C2FeP2Ru3Sc2 (space group Cm, no. 8) / PBEsol / E_form -0.67 eV/atom
infinite-layer CuO2Sr (space group P4/mmm, no. 123), Re replacing Sr (ReSr), 1 in every 8 substituted / r2SCAN+D3(BJ) (remark: doubtful: differences from other cells or methods may come from unequal k-meshes, smearings or other settings) / maximum atom-resolved spin moment 1.317 μB
cubic perovskite O3SiSr, Ca replacing Sr (CaSr), 1 in every 8 substituted / vdW-DF-cx / substitution energy E_sub -0.31 eV
ordered La3AsSe0.5S1.5 (space group C2/m, no. 12), neutral S self-interstitial (S_{i}), supercell of 36 atoms / r2SCAN+SOC / average DOS within approximately ±0.4 eV of the Fermi level 0.391 states/eV per atom
Ba2O3Zn (space group C2/c, no. 15) / WC (remark: doubtful: it includes the strain energy of another functional's geometry) / E_form -2.45 eV/atom
TaTi3 (space group Imm2, no. 44) / PBEsol / mean atomic volume 17.0 Å³ per atom
MnFe3Co (space group I4mm), neutral Fe vacancy (next to 4 Fe and 4 Mn), 25-atom cell / PBEsol+DMFT / long-time d-shell moment in the paramagnet (maximum over sites) 2.219 μB / largest equal-time local magnetic moment of any d shell 2.864 μB
In3Ir2Mg3Rh (space group P-62m, no. 189) / r2SCAN / mean atomic volume 17.7 Å³ per atom